We ran PBEsol ΔSCF on r²SCAN+rVV10 geometries on an O atom (in C8H12HfNO2; bonded to C and Hf; accepting an H bond from O; one of 2 alike) of the adsorbed product of the step O-Hf(C5H5)(NMe2)2* + HCOOH → O-Hf(C5H5)(NMe2)(O2CH)* + HNMe2 (earlier: HfCp(NMe2)3 binds at O-H and loses NMe2 as HNMe2) on (101)-oriented α-cristobalite SiO2 with a single-silanol surface concentration of 4.9 × 10¹⁴ cm⁻² (surface concentration Γ = 0.61 nm⁻²) (remark: its lab check passed, but had no case like this; the product may have lower forms) and found that its O 1s XPS peak position on a binding-energy scale zeroed at the adsorbate-free surface's vacuum level and calibrated with one measured line is 538.04 eV and its O 1s chemical shift referenced to the substrate's own O 1s line is 0.10 eV.
When a surface O atom (bonded to 2 Al, and to Hf of the adsorbate; 2.1 Å below the adsorbate-free surface's top heavy atom) beside intact adsorbed HfCl4 on amorphous Al2O3 with 7.2 F atoms/nm² (surface concentration Γ = 0.90 nm⁻²) is calculated with r²SCAN ΔSCF on r²SCAN+rVV10 geometries (remark: its lab check passed, but had no case like this; one small patch, and a learned potential made the glass; the surface is metastable, as it has a lower form; at best metastable, as a reacted form is lower), the O 1s XPS peak position on a binding-energy scale zeroed at the adsorbate-free surface's vacuum level and calibrated with one measured line is 537.54 eV, the O 1s chemical shift referenced to the substrate's own O 1s line is -0.18 eV, the O 1s core-level shift excluding final-state screening, relative to the same line of the substrate is -0.08 eV and the O 1s final-state shift vs. the substrate line is -0.10 eV.
We ran PBEsol ΔSCF on r²SCAN+rVV10 geometries on a surface O atom (bonded to H, O and Hf; donating an H bond to F; 0.2 Å below the adsorbate-free surface's top heavy atom) beside reacted XeF2 (split into Xe (on Hf) and 2 × F (on Hf)) on hydroxylated (-111) surface of monoclinic HfO2 with 2.3 terminal and 2.3 bridging OH groups per nm² (surface concentration Γ = 0.76 nm⁻²) (remark: its lab check passed, but had no case like this; other products may be lower; less sure, as electrons probably drifted into a level that the hole pulls down) and found that its O 1s XPS peak position on a binding-energy scale zeroed at the adsorbate-free surface's vacuum level and calibrated with one measured line is 538.86 eV and its O 1s chemical shift referenced to the substrate's own O 1s line is 3.51 eV.
We ran r²SCAN ΔSCF on r²SCAN+rVV10 geometries on a surface O atom (bonded to Ga and 2 Zn; 2.6 Å below the adsorbate-free surface's top heavy atom) beside intact adsorbed Ru(EtCp)2 on bare amorphous InGaZnO4 (coverage 0.86 per nm²) (remark: its lab check passed, but had no case like this; one small patch, and a learned potential made the glass; a bond of the surface opens) and found that its O 1s XPS peak position on a binding-energy scale zeroed at the adsorbate-free surface's vacuum level and calibrated with one measured line is 535.65 eV, its O 1s chemical shift referenced to the substrate's own O 1s line is -0.38 eV, its O 1s core-level shift excluding final-state screening, relative to the same line of the substrate is -0.36 eV and its O 1s final-state shift vs. the substrate line is -0.02 eV.